DFT results

compound	case	method	remark	result
N-incorporated SiO2 on the polar surfaces of 4H-SiC	O atom (bonded to 2 Si at 1.62 to 1.64 Å with an angle of 134°; 6.0 Å into the amorphous SiO2 from the interface at the C face (000-1) of 4H-SiC) in a stack	r2SCAN ΔSCF on HSE06 geometries	atoms' shifts narrowly missed their lab check; one small model of the interface	ΔBE(O 1s) vs. the amorphous SiO2 interior mean 0.12 eV
amorphous InGaZnO4	O atom (neighbours Zn at 1.89 Å (which has 4 O), Ga at 1.89 Å (5 O), In at 2.20 Å (6 O), In at 2.49 Å (5 O); 3.98 Å from the defect) at an O vacancy holding one H (charge +1; as H on metal; the missing O was bonded to 3 In and 1 Zn; nearest metals Zn at 2.1 Å, In at 2.1 Å, In at 2.6 Å, In at 2.8 Å and Ga at 3.0 Å)	LAK ΔSCF on r2SCAN geometries	not checked against measurements; a learned potential made the glass; the structure isn't a minimum in HSE06; without the cell's charged background, about 0.2 eV higher per unit of positive charge	O 1s binding energy relative to the average for oxygen in the defect-free film -0.19 eV